CrZn2O4 in #15 by r²SCAN => formation energy -1.69 eV per atom
CrV2ZrC4 in #160 by GGA-PBEsol => formation energy -0.39 eV per atom
C9Cl5N in #2 by PBEsol+D3(BJ) (remark: doubtful: it includes the strain energy of another functional's geometry) => formation energy 0.26 eV per atom
GaAl2Fe9 in #15 by MACE-MPA-0 (machine-learned potential) => formation energy -0.17 eV per atom
In2K3Br5 in #139 by GGA-PBEsol => formation energy -1.39 eV per atom
SrGe4Se4S in Immm by HSE06 => formation energy -0.52 eV per atom
AuAg2TlS2 in #15 by LDA (remark: doubtful: it includes the strain energy of another functional's geometry) => formation energy -0.05 eV per atom
NiLiC2O6 in #148 by HSE06 (remark: doubtful: it includes the strain energy of another functional's geometry) => formation energy -1.43 eV per atom
triiron boride in #121 by HSE06 (remark: doubtful: it includes the strain energy of another functional's geometry) => formation energy 0.02 eV per atom
Ga2V6C in #123 by PET-OMat-S (machine-learned potential) => formation energy -0.29 eV per atom
Zn3Mn2Zr in #123 by MACE-MPA-0 (machine-learned potential) => formation energy -0.08 eV per atom
Ca2GeP2 in Cmc21 by GGA-PBEsol => formation energy -0.84 eV per atom
ordered Al0.6In0.4N in #71 by GGA-PBEsol => formation energy -0.54 eV per atom
La2Ni4CuSi3 in P-4m2 by LAK (remark: doubtful: it includes the strain energy of another functional's geometry) => formation energy -0.54 eV per atom
Ag2Pt3Ti in #65 by PET-OMAD-S (machine-learned potential) => formation energy -0.43 eV per atom
ordered Ge4BiAs0.5P1.5 in #6 by r2SCAN+rVV10 => formation energy 0.22 eV per atom
CoPt2In3 in P-3m1 by r²SCAN (remark: doubtful) => formation energy -0.30 eV per atom
HfTiNbSn in P4mm by GGA-PBEsol => formation energy -0.30 eV per atom
C8H8BrNO2 in #4 by rVV10 => formation energy -0.31 eV per atom
TiYH6 in #225 by r²SCAN => formation energy -0.11 eV per atom
ordered Cd0.125Mg0.875S0.75Se0.25 in #156 by LDA (remark: doubtful: it includes the strain energy of another functional's geometry) => formation energy -1.33 eV per atom
V5AlC2 in Immm by HSE06 => formation energy -0.53 eV per atom
Hf2Al2BaO8 in #147 by LAK => formation energy -3.50 eV per atom
Ga5CuRu4 in #123 by r²SCAN => formation energy -0.29 eV per atom